DFT (PBEsol) predicts that C3 Ge4 Sn5 (space group Cm, no. 8) has a computed band-gap energy of 0.00 eV.

PET-OMat-S+D3(BJ) (machine-learned potential) gives LuTi<sub>2</sub>TaO<sub>8</sub> (lutetium titanium tantalum oxide) (space group I-4m2, no. 119) an incompressibility of 196 GPa.

rVV10 gives Ge2 Mg3 O6 Zn1 (space group Pm, no. 6) an electron effective mass of 0.60 m0.

hybrid DFT (HSE06) predicts that Ca<sub>3</sub>Sn<sub>2</sub>Cu<sub>2</sub>As<sub>4</sub> (calcium tin copper arsenide) (space group P-3m1, no. 164) (remark: without LO-TO splitting) has a highest-frequency Γ mode without LO–TO splitting of 245 cm⁻¹.

PET-MAD-S 1.6 (machine-learned potential) gives FrPb<sub>2</sub>F<sub>5</sub> (francium lead fluoride) (space group I4/mmm, no. 139) a C<sub>11</sub> of 90.19 GPa, a C<sub>12</sub> of 47.05 GPa, a C<sub>13</sub> of 9.57 GPa, a C<sub>33</sub> of 53.31 GPa and a C<sub>44</sub> of -3.85 GPa.

DFT (r2SCAN) predicts that antiperovskite Sc<sub>3</sub>InN has a N(E) within ~0.4 eV of E<sub>F</sub> of 0.457 states/eV per atom.

DFT (PBEsol) predicts that As6 B1 Ga4 In1 (space group P3m1, no. 156) (in the unit cell of InGa<sub>4</sub>BP<sub>6</sub>) has a computed band-gap energy of 0.00 eV.

DFT (r2SCAN) predicts that O8 Pb1 Si1 Sn5 (space group Imm2, no. 44) (remark: doubtful) has a hole eff. mass (directional harmonic avg.) of 1.426 m0.